With ωB97M-V//ωB97X-D3(BJ), we obtain for the product complex for the gas-phase ligand-exchange reaction CrO₂Cl₂ + AlI₃ → CrO₂ClI + AlClI₂ (spin multiplicity 1) (remark: not checked against measurements) an enthalpy relative to the separated reactants at 298 K of -89.3 kJ/mol.

With r2SCAN with semicore states, we obtain for an In atom (bonded to 6 O at 2.16 to 2.28 Å) in amorphous oxide of In and Ga in the atomic ratio 2:1 (defect-free, melt-quenched sample 8) (remark: such values missed their lab check, which had only other elements; a learned potential made the glass; the sign means little, as η is near 1) a C_Q(¹¹⁵In) of -144 MHz.

Calculations on a parallel bilayer of GaSe-type AlSe in AbbA AbbA stacking (site letters run upward through the stack, cations lowercase and anions uppercase) with r2SCAN+rVV10 (remark: not checked against measurements) yield a ΔE_stack w.r.t. AbbA BccB of 59.73 meV per unit cell and a vertical distance between the nearest atomic planes of adjacent layers of 3.982 Å.

With RPBE on rescaled PBEsol geometries, we obtain for the solute Mn on the (0001) surface of Ru (P63/mmc) (unreconstructed, with the A step (close-packed, with a square microfacet), on the vicinal (01-19) surface with terraces 10.5 Å wide on average, between A and B steps in turn, one Mn per 8.1 Å of step, with Mn in place of a top-layer Ru atom in the terrace's middle) a magnetic moment on the Mn atom of 3.4 μB.

Calculations on NbF₅ on the CH₃-modified NbSi₂(101̄2) slab (silicon termination, initial CH₃ surface density 6.5 per nm²) (1.53 nm² of surface per periodic cell) with optB88-vdW//rev-vdW-DF2 (remark: the same calculation in rev-vdW-DF2 missed its lab check on clean surfaces; the surface itself rearranges; an adsorbed state may be short-lived; may include a further rebuilding of the surface) yield a ΔE_ads (negative for stable adsorption) of -0.61 eV.

Calculations on neutral aqueous hydrolysis of GeH₂(SiH₃)–SiH₃ (a cluster mimicking SiGe) at the Ge–Si bond (adduct-free direct route in pure H₂O, 6 explicit waters in addition to the reactants) with ωB97M-V/SMD//B3LYP-D4 (remark: this method missed its lab check; rough, as its top isn't a saddle; ωB97M-V's barriers for Ge and SiGe are far above those from measured etch rates) yield an overall free-energy barrier ΔG‡ (25 °C, largest climb from the reactants or any earlier minimum) of 191.1 kJ/mol and a log10 of the reaction rate per bond in 1/s from the Eyring equation for pure water at 25 °C of -20.7.

Calculations on Ge at the [001] Σ13 (510) symmetric tilt grain boundary in bcc Mo (area per solute atom of 0.76 nm²) with r2SCAN meta-GGA (remark: not checked against measurements) yield an energy change on moving the solute from a substitutional site in bulk Mo to its most stable site on either fracture surface of -2.38 eV.

With ωB97X-D3(BJ), we obtain for gaseous MoCl(NCMe)2⁻ (singlet, anion of: bis(acetonitrile)chloromolybdenum) a distance between the molybdenum and chlorine atoms of 2.361 Å, a molybdenum–nitrogen distance (centre to ligand) of 1.977 Å, a ∠Cl–Mo–N of 113 deg and a nitrogen–molybdenum–nitrogen angle of 129 deg.

With harmonic transition-state theory on rev-vdW-DF2, we obtain for the reaction Ir(chd)* + O* → Ir* + cyclo[CH(O)CHCH2CH2CHCH]* on Ir(100) (chd: 1,3-cyclohexadiene) (remark: this method missed its lab check on barriers; the saddle is only one stage's, and another may be higher; DFT didn't follow the whole path) a log10 of the forward rate constant in s⁻¹ at 200 °C, per site at unit coverages of -11.2, a log10 of the forward rate constant in s⁻¹ at 300 °C, per site at unit coverages of -7.2, a log10 of the forward rate constant in s⁻¹ at 400 °C, per site at unit coverages of -4.4 and a log10(k_rev/s⁻¹) at 300 °C, per site at unit coverages of -2.3.

With rev-vdW-DF2, we obtain for the band of the symmetric N-H stretch of hydrogen-bonded NH2 bonded to Hf and Si (one mode per cell) at the reacting site after the step N-H* + HfI4 → N-HfI3* + HI on β-Si3N4(0001) with 6.0 NH2 and 6.0 NH per nm² (1.5 nm² cell) (remark: the product may have lower forms) an average length of the bonds undergoing the stretching vibration of 1.028 Å.

With r2SCAN meta-GGA, we obtain for the recoil ejection of Ge from the surface of Ge(100)-(2×1), with one H on each dimer atom (kick along the outward normal to the Ge atom, which has 4 Ge-Ge bonds to the surface and lies 2.72 Å below the highest atom, 1.28 nm² cell at 0 K) (remark: this method missed its lab check on differences between elements' cohesive energies) a rigid dissociation energy for loss of neutral Ge (no atoms relaxed) of 7.62 eV.

With HSE06 (relaxed in HSE06), we obtain for Cl interstitial in amorphous In-Ga-Zn-O (In:Ga:Zn = 1:1:4) (site-averaged value) (remark: a learned potential made the glass; not checked against measurements; a lower hop is often missed; one hop doesn't show how mobile it is) a lowest energy barrier for one Cl jump between sites at charge state -1 of 1.54 eV.

With B3LYP-D4/C-PCM, we obtain for the first transition state in the aqueous cleavage of the B-O bond of B(OH)2-OSi(OH)3 (a cluster model of borosilicate glass) by HF2⁻ (2 further explicit waters, etchant at 1 mol/L, associative path; at this point: B-F forms) a length of the B–O bond to the leaving group of 1.416 Å, an imaginary frequency magnitude of 266 1/cm, an interatomic distance r(B-F) for the developing bond of 1.919 Å and a ∠(forming bond, bond to LG) of 99 deg.

With HSE06 on r2SCAN geometries, we obtain for an O atom (bonded to 1 In, 1 Ga and 2 Zn; 2.76 Å from the defect) at an O vacancy holding one H (charge -1; as H on metal; the missing O was bonded to 2 In and 1 Ga; nearest metals Ga at 2.0 Å, In at 2.4 Å, In at 2.4 Å, Zn at 3.1 Å and Ga at 3.1 Å) in non-crystalline In–Ga–Zn oxide with [In]:[Ga]:[Zn] = 2:1:3 (remark: such values missed their lab check; a learned potential made the glass; it may ionize in a larger cell; metals trap two of the electrons, and in HSE06 such forms are almost never as stable as charge +1; includes a lasting rearrangement of the glass; the sign means little, as η is near 1) an electric quadrupole coupling constant C_Q of the O-17 nucleus of -4.15 MHz.

Calculations on gaseous TaCl4(Me-amd) (name: tetrachloro(N,N'-dimethylacetamidinato)tantalum) with B2GP-PLYP-D3(BJ)//ωB97X-D3(BJ) (remark: not checked against measurements) yield an ionization energy without geometry relaxation of 8.86 eV, an ionization energy (adiabatic) of 8.33 eV, an EA (vertical) of 1.54 eV, an adiabatic electron affinity of 1.78 eV and a vertical detachment energy of the anion of 1.99 eV.

With PW6B95-D3(BJ)//ωB97X-D3(BJ), we obtain for the gas-phase reaction W(NH₂)₃Cl₂ + NH₃ → W(NH₂)₄Cl + HCl (remark: the same calculation in ωB97M-V missed its lab check on activation energies; the saddle lies below the separated products; strong spin-orbit coupling is left out) an activation enthalpy at 298 K relative to the separated reactants on the doublet surface of 31.7 kJ/mol.

Calculations on Si3Ge (P-4m2) with Pb on 2.08% of the Si sites (7.5×10²⁰ cm⁻³) (ordered alloy, periodic array of neutral dopants, site beside 2 Si and 2 Ge, at the undoped r2SCAN lattice, site symmetry mm2, no spin-orbit coupling) with TASK on r2SCAN geometries (remark: not checked against measurements; another form is close in energy, and other methods may prefer it) yield a valence-band shift ΔEv relative to the undoped crystal, aligned at the host cores of 0.053 eV, a spectral weight retained by the valence band edge of 96 %, a fraction of the valence band edge state on lead of 3.7 %, an energy shift of the bottom of the conduction band on doping, with the cores of the host atoms lined up of 0.009 eV, a conduction-band-edge spectral weight after doping of 97 % and a Pb character at the bottom of the conduction band of 1.1 %.

With harmonic transition-state theory on rev-vdW-DF2, we obtain for the reaction Al(CH3)ClI* → AlClI* + CH3* on Al/Cu-terminated η2-CuAl(001) (axes b < c < a) (remark: this method missed its lab check on barriers; no saddle was found on the path) a log10(kf/s⁻¹) at 200 °C of 7.6, a log10(kf/s⁻¹) at 300 °C of 8.7, a log10(kf/s⁻¹) at 400 °C of 9.5, a log10(k_rev/s⁻¹) at 300 °C, per site at unit coverages of 10.3 and a common logarithm of the reaction probability per molecule striking the surface from the gas at 300 °C of 0.0.

Calculations on a Si dangling bond (backed by two Si and one O) near the interface of HfO2 on Si(001) (0.6 Å into the Si from interface 2, the lower (001) face of Si against HfO2, total charge -1, reaction: Si-H → bare Si + H in a nearby bond) with HISS + transition-state theory with a kT/h prefactor (remark: one path at one site in one model; a carrier stays in the bands, so the reacting atoms have another charge; the same calculation in HSE06 missed its lab check) yield a log₁₀ of the forward reaction rate (s⁻¹) including zero-point energy at 125 °C of -23.3, a log₁₀ of the forward reaction rate (s⁻¹) including zero-point energy at 400 °C of -8.3, a decadic logarithm of the ZPVE-corrected rate constant of the reverse reaction in s⁻¹ at 125 °C of 5.8 and a decadic logarithm of the ZPVE-corrected rate constant of the reverse reaction in s⁻¹ at 400 °C of 8.9.

With r2SCAN+rVV10, we obtain for Mg at the coincidence interface of Cu(111) with two sheets of 2H-MoS2 (substitution at the most open Cu site, coverage one solute per 1.04 nm², 19 and 12 surface cells matched, relative rotation 6.6°, MoS₂ strained -0.2% and -0.2%) (remark: not checked against measurements; an idealized interface, with no sites tried inside the MoS2) a solute segregation energy, referenced to a substitutional site in bulk Cu (negative values favour segregation) of -0.30 eV.

With r2SCAN meta-GGA, we obtain for Au dissolved interstitially in a-SiCN:H with 39% H (averaged over the lowest-energy site in each cell) (remark: not checked against measurements; the glass is a bond-switching model) a (-/+) CTL above the VBM of 1.45 eV.

Calculations on the (336̄5)-twin boundary in WC-prototype TaN with r2SCAN meta-GGA (remark: a lower structure may exist) yield a distance from the center of the largest interstitial hole to the nearest nucleus of 2.19 Å.

Calculations on Mg replacing Mo (Mg_Mo) in cubic Mo₃Al (Pm3̄n) with PBEsol on r2SCAN geometries (remark: not checked against measurements) yield a solution energy of Mg relative to bulk Mg and bulk Mo of 1.90 eV.

With HSE06-D3(BJ) on r2SCAN+rVV10 geometries, we obtain for a bilayer of PtSSe (Se-Pt-S from the bottom) on PtSSe (S-Pt-Se from the bottom) midway between AbC AbC and AbC BcA stacking (site letters run upward through the stack, cations lowercase and anions uppercase) (remark: not checked against measurements; sensitive to the layer spacing, which this method didn't relax) an interlayer sliding energy measured from the AbC AbC registry of 46.73 meV per unit cell.